Crystal & Symmetry & Method & E$_{form}$ [eV per atom] \\
\hline
AlRuTi$_4$C$_2$ & P$\bar{6}$m2 & DFT (PBEsol) & -0.68 \\